| Compound | Space group | Case | Functional | Remark | Result |
|---|---|---|---|---|---|
| Li₂Ti₄O₉ | P3̄c1 | gap: HSE06, wavelength: 365, pitch: 164, height: 292 | an index that was given by hand | with an index that was given by hand | efficiency of one zone of a flat lens at a wavelength of 365 nm 90 %; index of refraction of the film at 365 nm 2.60; k (film, λ = 365 nm) 0.00 |
| Sc₂Ti₄O₁₁ | Cc | - | Meep, on r²SCAN with the gap of HSE06 | - | efficiency of one zone of a flat lens at a wavelength of 365 nm 86 % |
| Hf₂ON₂ | P3̄c1 | - | Meep, on r²SCAN with the gap of HSE06 | - | efficiency of one zone of a flat lens at a wavelength of 365 nm 90 % |
| Ca₄Pb₃Ti₃Ta₅O₂₄F₃ | P1 | - | Meep, on r²SCAN with the gap of HSE06 | - | efficiency of one zone of a flat lens at a wavelength of 365 nm 78 % |
| HfTiO₄ | P2₁ | - | Meep, on r²SCAN with the gap of HSE06 | - | efficiency of one zone of a flat lens at a wavelength of 365 nm 86 % |